Q: What does r²SCAN give for Hg$_{2}$SnGeAs$_{2}$P$_{2}$ (C2, #5)?
A: The formation energy per atom is 0.00 eV atom⁻¹.

Task: estimate the PBE0 result for chalcopyrite CuAlTe$_{2}$.
Answer: average volume per atom 27.7 A^3/atom

Task: estimate the r²SCAN result for CaMg$_{2}$Rh (Cmcm, #63).
Answer: N(E) within ~0.4 eV of E$_{F}$ 0.447 states/eV per atom

Task: estimate the optB88-vdW result for Ta12SnAu3 (Fm-3) (remark: doubtful: it includes the strain energy of another functional's geometry).
Answer: formation energy per atom 0.02 eV atom⁻¹

Task: estimate the PET-MAD-S 1.6 (machine-learned potential) result for Y$_{4}$InSeS$_{2}$ (I$\bar{4}$m2, #119).
Answer: formation energy per atom -1.76 eV atom⁻¹

Task: estimate the HISS result for Au$_{3}$AgSn$_{3}$ (10$\bar{1}$1) (R$\bar{3}$, #148) (12.9 Å thick film).
Answer: calculated band gap E$_{g}$ 0.00 eV

Q: What does r²SCAN give for a neutral In vacancy in Ti3InN2 (P63/mmc) (48-atom cell)?
A: The mean outward NN displacement Δr around the defect is -0.005 Å and the largest atomic shift in the host crystal is 0.070 Å.

Q: What does HSEsol give for a sheet of W2SeTe3 (Cm) (4 layers)?
A: The calculated band gap E$_{g}$ is 0.79 eV.

Task: estimate the GGA-PBEsol result for Pb$_{4}$CdS$_{5}$ (100) (Immm, #71) (8.2 Å thick film) (remark: doubtful: the cells may differ in a second way, such as a distortion that only some of them made, so their differences needn't come from the stated change).
Answer: surface energy 0.39 J/m²

Task: estimate the r²SCAN result for TiNbMnRu (110) (P4mm, #99) (10.7 Å thick film).
Answer: N(E) within ~0.2 eV of E$_{F}$ 0.643 states/eV per atom

Q: What does r²SCAN+SOC give for the (110) surface of MgAgSn (F-43m) (4.6 Å film) (remark: doubtful: it includes the strain energy of another functional's geometry)?
A: The surface energy is 0.79 J/m².

Task: estimate the r²SCAN+D3(BJ) result for InAl$_{5}$PAs$_{5}$ (P3m1, #156).
Answer: calculated largest E$_{g}$ near the Fermi energy 1.413 eV and calculated E$_{LUMO}$ − E$_{HOMO}$ 1.413 eV